At the HSE06-D3(BJ) on r²SCAN+rVV10 geometries level, the polar Ab Bc configuration of parallel bilayer BN (under a vertical pressure of 0.5 GPa, sites lettered from the bottom, anions in capitals) (remark: not checked against measurements) shows a dipole potential step (upper vacuum relative to lower vacuum) of 123.3 mV.
At the HSE06-D3(BJ) on r²SCAN+rVV10 geometries level, a bilayer of H-MoSTe (S-Mo-Te from the bottom) on WSe2 in AbA AcA stacking (sites lettered from the bottom, anions in capitals, strained to a common lattice) (remark: not checked against measurements) shows a dipole potential step (upper vacuum relative to lower vacuum) of 1547.6 mV.
According to HSE06-D3(BJ) on r²SCAN+rVV10 geometries, a bilayer of WSSe (S-W-Se from the bottom) in AbA BaB stacking (sites lettered from the bottom, anions in capitals) (remark: not checked against measurements) has a dipole potential step (upper vacuum relative to lower vacuum) of 1445.2 mV.
At the rev-vdW-DF2 level, Janus WSSe (S-W-Se from bottom to top) on monolayer WSe2 with AbA BaB stacking (sites lettered from the bottom, anions in capitals, strained to a common lattice) (remark: not checked against measurements) shows a dipole potential step (upper vacuum relative to lower vacuum) of 635.9 mV, an interlayer C-mode frequency (rigid-layer approximation) of 15.9 cm-1 and a wavenumber of the rigid-layer breathing mode of 28.1 cm-1.
At the HSE06-D3(BJ) on r²SCAN+rVV10 geometries level, a bilayer of WSSe (S-W-Se from the bottom) on MoSSe (Se-Mo-S from the bottom) midway between AbA BcB and AbA CaC stacking (sites lettered from the bottom, anions in capitals, strained to a common lattice) (remark: not checked against measurements) shows a dipole potential step (upper vacuum relative to lower vacuum) of -11.3 mV.
According to optB86b-vdW, an antiparallel bilayer of SnSe2 on HfSe2 in AbC CbA stacking (sites lettered from the bottom, anions in capitals, strained to a common lattice) (remark: not checked against measurements) has a dipole potential step (upper vacuum relative to lower vacuum) of 34.1 mV.
At the HSE06-D3(BJ) on r²SCAN+rVV10 geometries level, a 4-layer stack of WSi2N4 in AbBcBbA BcCaCcB CaAbAaC AbBcBbA stacking (sites lettered from the bottom, anions in capitals) (remark: not checked against measurements) shows a dipole potential step (upper vacuum relative to lower vacuum) of 388.0 mV and a 2D sheet polarization normal to the plane (positive toward the top) of 3.435 pC/m.
According to optB86b-vdW, the polar AbA BcB configuration of parallel bilayer MoSe2 (sites lettered from the bottom, anions in capitals) (remark: not checked against measurements) has a dipole potential step (upper vacuum relative to lower vacuum) of -52.2 mV, an interlayer C-mode frequency (rigid-layer approximation) of 17.5 cm-1, a wavenumber of the rigid-layer breathing mode of 29.1 cm-1, a VB splitting at K (top two bands) of 57 meV and a V_top − V_bottom (mean electrostatic potential at each layer's atoms) of -49.6 mV.
According to HSE06-D3(BJ) on r²SCAN+rVV10 geometries, an antiparallel bilayer of SnSe2 on GaSe in AbbA BaC stacking (sites lettered from the bottom, anions in capitals, strained to a common lattice) (remark: not checked against measurements) has a dipole potential step (upper vacuum relative to lower vacuum) of -41.2 mV.
According to rev-vdW-DF2, a parallel bilayer of PtS2 on H-MoTe2 in AbA CaB stacking (sites lettered from the bottom, anions in capitals, strained to a common lattice) (remark: not checked against measurements) has a dipole potential step (upper vacuum relative to lower vacuum) of -277.4 mV, an interlayer C-mode frequency (rigid-layer approximation) of 16.2 cm-1 and a wavenumber of the rigid-layer breathing mode of 27.2 cm-1.
According to rev-vdW-DF2, an antiparallel stack of one upper SnS2 layer and one lower GaS layer with the AbbA BaC stacking pattern (sites lettered from the bottom, anions in capitals, strained to a common lattice) (remark: not checked against measurements) has a dipole potential step (upper vacuum relative to lower vacuum) of -60.4 mV, an interlayer C-mode frequency (rigid-layer approximation) of 16.8 cm-1 and a wavenumber of the rigid-layer breathing mode of 32.0 cm-1.
According to HSE06-D3(BJ) on r²SCAN+rVV10 geometries, a Janus H-MoSTe monolayer (S-Mo-Te, Te facing up) on a single MoSe2 layer in AbA CaC registry (sites lettered from the bottom, anions in capitals, strained to a common lattice) (remark: not checked against measurements) has a dipole potential step (upper vacuum relative to lower vacuum) of 1591.9 mV.